When cubic PdAl2 (Fm-3m) ((001)-plane biaxial strain: +1.2%) is calculated with DFT-r2SCAN, the average DOS within approximately ±0.2 eV of the Fermi level is 0.370 states/eV per atom, the average band velocity magnitude at E_F is 11.01 10⁵ m/s, the E_strain is 2.410 meV/atom and the mean in-plane stress σ_∥ (positive = tensile) is 1.834 GPa.

When tetragonal Pt5Ag (P4/mmm) is calculated with LDA+SOC, the average DOS within approximately ±0.2 eV of the Fermi level is 1.334 states/eV per atom.

We ran HISS on tetragonal TiAgAl6 (P4/mmm) (lattice fixed to that of TiCuAl6) and found that its average DOS within approximately ±0.2 eV of the Fermi level is 0.429 states/eV per atom.

We ran r²SCAN+SOC on CdSn3Se4 (P4/mmm) and found that its average DOS within approximately ±0.2 eV of the Fermi level is 0.077 states/eV per atom.

We ran DFT (LDA) on cubic Hf2RuRh (Fm-3m) and found that its average DOS within approximately ±0.2 eV of the Fermi level is 0.796 states/eV per atom and its average band velocity magnitude at E_F is 4.055 10⁵ m/s.

When cubic Ba2CdIn (Fm-3m) (lattice fixed to that of Ba2ZnIn) is calculated with DFT-HSE06, the average DOS within approximately ±0.2 eV of the Fermi level is 0.729 states/eV per atom and the average band velocity magnitude at E_F is 4.993 10⁵ m/s.

We ran TASK on trigonal InGa2PBi2 (P3m1) and found that its average DOS within approximately ±0.2 eV of the Fermi level is 0.092 states/eV per atom.

We ran DFT-PBEsol on W2InSi3 (P4mm) and found that its average DOS within approximately ±0.2 eV of the Fermi level is 0.384 states/eV per atom, its G_VRH is 125.4 GPa, its Hill-averaged Young's modulus is 305.9 GPa, its elastic stiffness constant C11 is 297.6 GPa, its elastic stiffness constant C12 is 167.6 GPa and its elastic stiffness constant C13 is 108.3 GPa.

We ran DFT-PBEsol on tetragonal Ti2SiSb3 (P-4m2) and found that its average DOS within approximately ±0.2 eV of the Fermi level is 0.377 states/eV per atom, its G_VRH is 75.44 GPa, its Hill-averaged Young's modulus is 183.0 GPa, its elastic stiffness constant C11 is 192.4 GPa, its elastic stiffness constant C12 is 75.58 GPa and its elastic stiffness constant C13 is 49.70 GPa.

We ran DFT-PBEsol on tetragonal Fe5Al4Si (P4/mmm) ((110)-plane biaxial strain: +3%) and found that its average DOS within approximately ±0.2 eV of the Fermi level is 1.075 states/eV per atom, its spin polarization near E_F is -63.09 %, its largest single-site spin moment (m_max) is 0.796 μ_B, its E_strain is 24.25 meV/atom and its mean in-plane stress σ_∥ (positive = tensile) is 10.64 GPa.

We ran vdW-DF3-opt2 on rock-salt InN (Fm-3m) (+6.75% shear strain between [110] and [001]) and found that its average DOS within approximately ±0.2 eV of the Fermi level is 0.057 states/eV per atom, its E_strain is 21.77 meV/atom and its τ_shear is 8.089 GPa.

We ran DFT (LDA) on cubic MgPd2Al (Fm-3m) and found that its average DOS within approximately ±0.2 eV of the Fermi level is 0.371 states/eV per atom and its average band velocity magnitude at E_F is 9.298 10⁵ m/s.